Computed values

HfSTe, sheet, +1.2% biaxial strain in its plane
functional: r²SCAN
remark: doubtful
electron affinity: 4.60 eV

MnBr2, atomically thin sheet, in the unit cell of MnCl2
functional: GGA-PBE
electron affinity: 4.49 eV

In6Se5S, atomically thin sheet, in-plane εxx = εyy = +1.2%
functional: GGA-PBEsol
electron affinity: 4.55 eV

Ga5InTe6, atomically thin sheet
functional: PBE0@PBE
electron affinity: 2.98 eV

MoS2, sheet, +3% uniaxial strain along a shortest lattice vector
functional: RPBE
electron affinity: 4.46 eV

GeS, atomically thin sheet, εxx = +1.5%, other strain components zero, x ∥ shortest lattice vector
functional: PBE+D3
electron affinity: 3.29 eV

ordered MoS1.5Se0.5, atomically thin sheet
functional: HSE06
remark: doubtful
electron affinity: 4.25 eV

SbNbC2, atomically thin sheet, uniaxially strained in-plane by +2.4%, normal to a shortest lattice vector, remaining dimensions unchanged
functional: GGA-PBE
remark: doubtful
electron affinity: 5.06 eV

CdI2, atomically thin sheet
functional: PBE+D3(BJ)
electron affinity: 3.55 eV

CdSnSSe, atomically thin sheet
functional: GGA-PBE
remark: doubtful: it relaxed to a cell whose proportions differ from the given one's by over 8%
electron affinity: 3.72 eV

Sb2Te3, sheet, -0.8% uniaxial strain along a shortest lattice vector
functional: HSE06@PBE
electron affinity: 4.11 eV

CaCdCl4, atomically thin sheet
functional: LDA
electron affinity: 4.46 eV

Zr3S5Te, sheet
functional: GGA-PBE
electron affinity: 5.09 eV

BiGe2SbS5, atomically thin sheet
functional: SCAN
remark: doubtful
electron affinity: 4.90 eV

ScSbSeTe2, sheet
functional: LDA
remark: doubtful
electron affinity: 4.05 eV

SnTiS4, atomically thin sheet, in-plane εxx = εyy = +1.2%
functional: HSEsol
electron affinity: 6.30 eV

WS2, atomically thin sheet
functional: GGA-PBE
electron affinity: 3.90 eV

ordered Ge2PBr0.5Cl0.5, atomically thin sheet
functional: r²SCAN
remark: doubtful
electron affinity: 4.18 eV

As4Se4BrClI2, sheet, +0.75% uniaxial strain along a shortest lattice vector
functional: HSEsol
remark: doubtful: the k-points may have missed a band edge, or a crossing of bands
electron affinity: 4.03 eV

ordered Hf0.25Zr0.75S2, atomically thin sheet
functional: GGA-PBE
electron affinity: 5.27 eV

HgCl2, atomically thin sheet
functional: LDA
electron affinity: 5.27 eV

MgI2, atomically thin sheet
functional: GGA-PBEsol
electron affinity: 2.77 eV

PtS2, sheet, on the lattice of PtSe2
functional: GGA-PBE
electron affinity: 4.90 eV

PbCl2, atomically thin sheet
functional: HSE06@PBE
electron affinity: 4.05 eV